formula	space group	case	method	result
Ruddlesden-Popper Ca3Ti2O7	-	-	r2SCAN	κL along the highest-κ direction at 300 K (r2SCAN, BTE) 3.62 W m⁻¹ K⁻¹
Ba2Ti6O11N2	Cm	gap: own, wavelength: 589, thickness: 500	r2SCAN	computed energy of the absorption threshold above the fundamental gap 0.04 eV; refractive index at 589 nm 2.50; birefringence at a wavelength of 589 nm 0.298
Ni2AlO2(BO3)	Pbam	(201) surface	r2SCAN+U	surface energy 1.29 J/m²
TiNb4In	Cmmm, orthorhombic	-	r2SCAN	rigidity modulus 53 GPa; E 142 GPa
Zr7Te(331) slab	Fm-3m, cubic	-	r2SCAN	surface energy 1.55 J/m²
Mn2ScO6(211) slab	P42/mnm, tetragonal	-	r2SCAN	surface energy 0.58 J/m²
HfMnSi(201) slab	Pnma, orthorhombic	-	r2SCAN	WF 3.94 eV
KCuZrSe3	Cmcm, orthorhombic	-	an optimally tuned hybrid (PBE-based)	tuned percentage of short-range HF exchange 32.2 %; spread of the Wannier function used for tuning 2.64 Å²
wurtzite LiCl	-	-	Boltzmann equation in r2SCAN	mean ratio of phonon line width to phonon frequency at 300 K (DFT-BTE, r2SCAN) 2.57 %
Fe5Al6	Immm, orthorhombic	-	r2SCAN	total magnetic moment per atom 0.00 μB/atom
NdNi2Si2	I4/mmm, tetragonal	-	r2SCAN+rVV10	rigidity modulus 77 GPa; E 196 GPa
CaCuAl4	Cmcm	(110) surface	r2SCAN+rVV10	surface energy 1.31 J/m²
Na2MgSnTe4	C2	-	r2SCAN+rVV10	mass per unit volume 4.44 g/cc; formation energy ΔEcp relative to the most competing phases 24 meV atom⁻¹; crystal binding energy relative to isolated atoms 2.95 eV atom⁻¹
wolframite-type MgWO4	P2/c, monoclinic	-	r2SCAN+U	Debye-averaged speed of sound 3.53 km s⁻¹; maximum sound velocity over all directions 6.93 km s⁻¹; slowest speed of sound in any crystal direction 2.28 km s⁻¹; polycrystalline specific acoustic impedance ρv_L 41.0 MRayl; minimum lattice thermal conductivity at 300 K (Cahill model) 1.18 W m⁻¹ K⁻¹
CaPd2Ga	P63/mmc, hexagonal	-	revTPSS	total magnetic moment per atom 0.00 μB/atom
V2C	P-3m1, trigonal	-	PBEsol	ρ(300 K) 29.5 uOhm cm